First-principles data

RbK2TeH [P4/mmm] | PBEsol | formation energy -0.7 eV/atom